Simulation summary

| Crystal | Space group | Theory | V/N [A^3/atom] |
|---|---|---|---|
| A15 W3Si | - | AM05 | 15 |
| CsIF | I4/mmm | HSE06 hybrid DFT | 35 |
| Nb-Ta-W compound NbTa6W2 | Immm | MACE-MPA-0 (machine-learned potential) | 18 |
| Na2CdSiSe4 | I-42m | GGA-PBEsol | 23 |
| Ca4Ag16Bi3Sb | P-43m | HSE06 hybrid DFT | 22 |
| rhodium niobium oxide RhNbO4 | P2/c | MACE-MPA-0 (machine-learned potential) | 12 |
| strontium calcium oxide SrCaO2 | P4/mmm | r²SCAN+D3(BJ)-ATM | 15 |
| CaSn3GeO9 | C2 | HSE06 hybrid DFT | 14 |